Calculated properties

| Formula | System | Theory | Average bond distance between Ti and the ligand's phenolic O [angstrom] | Average Ti–OH bond length [angstrom] | Mean Ti–O(H2O) bond length [angstrom] | no. of H-bonds donated to outer H₂O | Number of hydrogen bonds donated to the solute by outer-shell water molecules |
|---|---|---|---|---|---|---|---|
| aqueous [Ti(C₆H₄O₂)(OH)(H₂O)₄]⁺ ion | pentagonal bipyramidal, singlet, ligand bound by 2 phenolic O; ligand, in any protonation state: catecholate | B3LYP-D4/C-PCM with 12 explicit outer waters | 1.967 | 1.793 | 2.204 | 8 | 5 |